DFT results

DFT-r2SCAN predicts that vacancy-compensated Lu-doped Pca2₁ ZrO2, Lu on 6.25% of cation sites and vacancies on 1.56% of O sites ((111)-oriented film, ε = -2% (biaxial), one Zr30Lu2O63 special quasirandom structure, monodomain, x1 along the long cell axis, x3 along P referenced to fluorite) (remark: not checked against measurements) has an effective d33 of a film clamped by its substrate, along the film normal of -3.52 pm/V.
harmonic transition-state theory on r²SCAN+rVV10//rev-vdW-DF2 gives the reaction Al(CH3CH(CH2)CH3)2(dmap)* → Al(CH3CH(CH2)CH3)(dmap)* + CH3CH(CH2)CH3* on Al/Ni-terminated NiAl(110) (dmap: 1-dimethylamino-2-propoxide) (remark: the same calculation in rev-vdW-DF2 missed its lab check on barriers) a log10 k_fwd (s⁻¹) at 200 °C of 7.5, a log10 k_fwd (s⁻¹) at 300 °C of 8.3, a log10 k_fwd (s⁻¹) at 400 °C of 8.9, a log₁₀(k_−1/s⁻¹), reverse step, per site with θ = 1 for each reacting adsorbate, T = 300 °C of 5.9 and a log10 of the reactive sticking coefficient at 300 °C of 0.0.
DFT-PBEsol gives Ru(0001)-supported Sn6 cluster (lowest-energy geometry found, no chemical reaction with the support) (remark: the same calculation in r2SCAN+rVV10 missed its lab check; the program warned about an electronic state) an E_b = (E_slab + n E_atom − E_cluster/slab)/n of 4.98 eV.
transition-state theory on r²SCAN+rVV10 gives the reaction Si(OH)(OtBu)3 → C12H27O4Si* + H* (by O-H scission; Si(OH)(OtBu)3 = tris(tert-butoxy)(hydroxy)silane) on bare Mo(110) slab (at a gas pressure of 10 Pa, in a 1.12 nm² simulation cell) (remark: this method missed its lab check on sticking probabilities; crowded by its periodic images; the adsorbed molecule has a nearly broken bond; with estimated vibrations) an Arrhenius activation energy of the reaction from the adsorbed state at 250 °C of 0.29 eV, a lg(A/s⁻¹) for the forward reaction of the adsorbed reactant, T = 250 °C of 13.0 and a log10 of the forward rate constant from the adsorbed state (s⁻¹) at 250 °C of 10.2.
B3LYP-D4/C-PCM gives the second transition state for cleavage of the Si–Ge bond in the SiGe cluster model SiH(GeH3)(OH)-GeH3 by HF2⁻ in water (3 further explicit waters, etchant at 1 mol/L, associative path; at this point: Si-Ge breaks) a silicon–germanium separation along the bond to the leaving group of 3.088 angstrom and a magnitude of the imaginary vibrational frequency of 61 cm⁻¹.
DFT-r2SCAN gives interstitial N in monoclinic HfO2 (space group P21/c) (charge +3, C1 symmetry, local vibrational mode: the 2nd highest of 3, mainly a stretch of O-N) (remark: its lab check passed, but had no case like this) an ω_harm of 1179 cm⁻¹, a ν̃_harm (¹⁴N → ¹⁵N at the defect's N) of 1154 cm⁻¹ and a harmonic wavenumber after ¹⁶O → ¹⁸O isotopic substitution of one oxygen atom 1.28 Å from the defect's nitrogen of 1157 cm⁻¹.
PBE0-D3(BJ)/SMD//B3LYP-D4 with no outer waters gives the aqueous conversion of [As(C2O4)(OH)] (trigonal pyramidal, singlet, ligand bound by 2 carboxyl O) to [As(C2HO4)(OH)2] (trigonal pyramidal, singlet, ligand bound by 1 carboxyl O, protonated at carboxyl O) (balanced by liquid water; ligand, in any protonation state: oxalate) (remark: not checked against measurements) a standard Gibbs free energy change at 25 °C of 12.1 kJ/mol.
HSE06 (relaxed in HSE06) + transition-state theory with r²SCAN prefactors gives amorphous indium gallium zinc oxide (In:Ga:Zn = 3:1:2 in atomic ratio) with interstitial hydrogen (independent structural model 4 with 168 atoms) (remark: a learned potential made the glass; the activation energy is too high, to judge by measurements) a log10 of the defect diffusivity in cm²/s, charge +1, 100 °C of -17.5, a log10 of the defect diffusivity in cm²/s, charge +1, 200 °C of -14.0, a log10 of the defect diffusivity in cm²/s, charge +1, 300 °C of -11.7 and a log10 of the defect diffusivity in cm²/s, charge +1, 400 °C of -10.1.
ωB97M-V/SMD//B3LYP-D4 gives Si-O bond cleavage in Si(OH)3-OH by H2F3⁻ in aqueous solution (associative pathway, 3 additional explicit waters, etchant concentration 1 mol/L) (remark: this method missed its lab check) a ΔE_elec of the reactant complex vs. separated reactants of -53.2 kJ/mol, an electronic energy of the first transition state (Si–F bond formation with hydrogen transfer) with respect to the isolated reactants of -10.4 kJ/mol, a relative electronic energy of the adduct intermediate (separated reactants set to zero) of -64.4 kJ/mol, an electronic energy change from the isolated reactants to transition state 2 (Si-O bond dissociation) of -50.2 kJ/mol and an E_elec(PC) rel. to isolated reactants of -80.0 kJ/mol.
PBE0-D3(BJ) on r²SCAN+rVV10 geometries gives one HCl molecule in organosilicate glass (SiCOH) with CH3/Si = 1 (Si22C22O33H66 model) (lowest-energy interstitial site of one cell, centre 2.51 Å from the nearest pristine host atom, shortest contact with the host H···O 1.82 Å) (remark: not checked against measurements; the glass is a bond-switching model) a dissolution energy (referenced to the free gas, negative if favorable) of -0.40 eV.
PBE0-D3(BJ)//ωB97X-D3(BJ) predicts that the gas-phase dissociation ReO2 → ReO + O (remark: not checked against measurements; a ground state's spin is unsure; lacks the spin-orbit correction) has a dissociation energy at 0 K of 6.86 eV.
HISS predicts that Cl occupying the oxygen site in amorphous 1:3:2 In-Ga-Zn oxide (O site, d(Ga–O) = 1.84, 1.85 Å and d(Zn–O) = 1.99 Å in the defect-free cell) (remark: a learned potential made the glass; not checked against measurements; one site in one model; includes a lasting rearrangement of the glass) has a (+/-) CTL below the CBM of 0.21 eV.